Calculated properties

Li3TaNb2Co3Al3 (Imm2)
functional: r2SCAN
bulk elastic modulus: 158 GPa

Na5Li3 (Im-3m)
functional: WC
bulk elastic modulus: 9 GPa

LaHfRh2 (P4/mmm)
functional: PET-MAD-S 1.6 (machine-learned potential)
bulk elastic modulus: 129 GPa

Ti3Nb2W2N7 (P3m1, trigonal)
functional: PBEsol
bulk elastic modulus: 327 GPa

K3NaCu4S4 (C2/m)
functional: PET-MAD-S 1.6+D3(BJ) (machine-learned potential)
bulk elastic modulus: 47 GPa

Ti2Se3 (R-3)
functional: PET-MAD-S 1.6 (machine-learned potential)
bulk elastic modulus: 66 GPa

KNaCa2Br6 (R3, rhombohedral)
functional: r2SCAN
bulk elastic modulus: 23 GPa

K3Cl2I (P-3m1, trigonal)
functional: MACE-MPA-0+D3(BJ) (machine-learned potential)
bulk elastic modulus: 17 GPa

ZrHf2S (Cmcm, orthorhombic)
functional: r2SCAN
bulk elastic modulus: 131 GPa

VCo2Ni3 (Cm, monoclinic)
functional: SevenNet-0 (machine-learned potential)
bulk elastic modulus: 169 GPa

CaTiIr2Ge (I-4m2)
functional: PBEsol
bulk elastic modulus: 143 GPa

W2SiN (P2, monoclinic)
functional: r2SCAN
bulk elastic modulus: 275 GPa